Calculated properties

compound & symmetry & functional & shortest As–As distance [Å] & closest Sc–Se contact distance [Å] \\
\hline
ScAsSe & I4/mmm, tetragonal & r²SCAN & 2.65 & 2.77 \\